When rhombohedral In4SSe3Te2 in R3m, rhombohedral is calculated with r2SCAN+D3(BJ), the density is 6.110 g/cm³, the mean distance to the nearest neighbour is 2.751 Å, the lattice constant a is 4.016 Å, the lattice constant c is 57.42 Å and the mean distance from the In site to its first shell of neighbours is 2.821 Å.

When Cd2SnS2Te in P-3m1 (on the lattice of Pb2SnS2Te) is calculated with PBEsol, the density of states within about 0.2 eV of the Fermi level is 0.154 states/eV per atom.

We ran vdW-DF-C09 on rhombohedral LiNCO in R-3, rhombohedral (remark: doubtful: it includes the strain energy of another functional's geometry) and found that its energy of formation is -0.25 eV/atom.

When tetragonal Mo4Ir in I4/m, tetragonal is calculated with LDA, the density of states within about 0.2 eV of the Fermi level is 1.135 states/eV per atom.

When tetragonal IrPtCo3Al5 in P4mm, tetragonal is calculated with MACE-MPA-0 (machine-learned potential), the volume is 12.6 Å³/atom.

We ran PBEsol on tetragonal Ti4PtGa in I422, tetragonal (+2.4% biaxial strain in (110), no Poisson relaxation) and found that its density of states within about 0.2 eV of the Fermi level is 1.411 states/eV per atom, its energy relative to the unstrained cell is 15.94 meV/atom and its mean in-plane stress, positive in tension is 6.490 GPa.

We ran rev-vdW-DF2 on trigonal TlGaSTe in P3m1, trigonal and found that its volume is 29.2 Å³/atom.

When tetragonal Fe8GaC4 in I4/m, tetragonal is calculated with PBEsol, the energy of formation is 0.01 eV/atom.

We ran MACE-MPA-0 (machine-learned potential) on orthorhombic BaZn2 in Imma, orthorhombic and found that its bulk modulus is 28 GPa.

When orthorhombic Ti5NbIr6 in Immm, orthorhombic is calculated with SevenNet-l3i5 (machine-learned potential), the volume is 15.4 Å³/atom.

We ran r²SCAN on trigonal TaMoW2Co8 in P3m1, trigonal and found that its density is 13.03 g/cm³, its mean distance to the nearest neighbour is 2.437 Å, its lattice constant a is 4.648 Å, its lattice constant c is 7.604 Å and its mean distance from the Mo site to its 16 nearest neighbours is 2.746 Å.

We ran PBEsol on tetragonal CeFeSi in P4/nmm, tetragonal ((001) biaxial strain, ε = +2.25%) (remark: doubtful) and found that its density of states within about 0.2 eV of the Fermi level is 1.824 states/eV per atom.

We ran MACE-MPA-0 (machine-learned potential) on tetragonal Ba4Zr3O10 in I4/mmm, tetragonal and found that its energy of formation is -3.31 eV/atom.

When monoclinic SiS2 in C2, monoclinic is calculated with PBEsol, the density is 1.874 g/cm³, the mean distance to the nearest neighbour is 2.132 Å, the lattice constant a is 8.449 Å, the lattice constant b is 14.85 Å, the lattice constant c is 5.717 Å and the β of the conventional cell is 114.4 °. In the lab, SiS2 (Ibam) shows a density of 2020 kg/m³, or 2.02 g/cm³ (298 K).

We ran vdW-DF-cx on monoclinic ZrPtSi3 in P2/m, monoclinic and found that its density of states within about 0.2 eV of the Fermi level is 0.259 states/eV per atom.

When Ca2ZnIn2 in C2/m is calculated with SevenNet-l3i5 (machine-learned potential), the lowest optical phonon at the zone centre (negative if imaginary) is 45.52 cm⁻¹.